Ba3Lu2O7 (#139), at 6 GPa by PET-MAD-S 1.6 (machine-learned potential) (remark: without LO-TO splitting) -> highest optical phonon frequency at Γ 617 cm^-1
Ca2Cl5Rb (#71), +3.6% shear strain between [010] and [100] by HSE06+BSE -> binding energy of the lowest zero-momentum exciton 0.774 eV, E_opt (first bright exciton) 5.369 eV, refractive index at 589 nm including excitonic effects 1.808
B3NP2 (#44), -3% uniaxial strain along [010] by r2SCAN -> volume 9.4 A^3/atom
BeTe4Zn3 (#215) by r2SCAN+D3(BJ)-ATM -> calculated electronic band gap 2.31 eV
CoIn4 (#68), on the lattice of CoSn4 by MACE-MPA-0 (machine-learned potential) -> maximum zone-centre phonon frequency ω_max of the modelled cell 188.0 cm^-1
WTa2S2Se4 (Cm) by r2SCAN+D3(BJ) -> min. optical phonon freq. at Γ (imag. as negative) 73.21 cm^-1
GeMg2O8Sn2 (#5) by SevenNet-l3i5 (machine-learned potential) -> polycrystalline transverse sound velocity 3.168 km/s, Debye temperature derived from elastic moduli 458.7 K
Lu2SiSe (R-3m) by r2SCAN -> volume 23.0 A^3/atom
AlAsGa6Sb6 (#44), -1% uniaxial strain along [100] by r2SCAN -> min. optical phonon freq. at Γ (imag. as negative) 40.65 cm^-1
Ba2SrB2O6 (C2/m) by AM05 -> calculated lowest direct bandgap 3.731 eV
AuGaMg2O4 (#121) by HSE06 -> formation enthalpy -1.80 eV per atom
Cd4HgS4Te (#44), -2% biaxial strain in the (001) plane by HSE06 -> volume 27.0 A^3/atom